Calculated properties

Crystal; Space group; System; Theory; Remark; Result
3C-SiC; F-43m; (110) surface, 15.5 Å film, hydrogen-capped; PBEsol; -; valence band maximum below the vacuum level 5.03 eV
Ge1 S1 Se1 Sn1; #26; sheet, layer count 1; PET-OMAD-S (machine-learned potential); doubtful: it includes the strain energy of another functional's geometry; E_f -0.25 eV per atom
hexagonal GeSb4Te7; -; neutral Sb-on-Te antisite defect (site 2 of 4), 36-atom simulation cell, with respect to the elemental phases; PET-OMAD-S (machine-learned potential); doubtful: it includes the strain energy of another functional's geometry; formation energy 0.41 eV
Ge1 Ni1 Pd1; #129; (100) face, t_film = 9.0 Å; PBE; -; density of states N(E) averaged over approximately EF ± 0.2 eV 0.333 states/eV per atom